[Sb(C3H2O4)(OH)2(H2O)]⁻(aq), seesaw, singlet, ligand bound by 1 carboxyl O; ligand, in any protonation state: malonate / B3LYP-D4/C-PCM with 12 explicit outer waters / mean antimony–carboxyl oxygen bond length: 2.104 Å / Sb–O(H) bond length (avg.): 2.032 Å / average antimony–water bond length: 2.704 Å / number of hydrogen bonds donated to outer-sphere water molecules: 2 / count of accepted hydrogen bonds from outer-sphere water: 8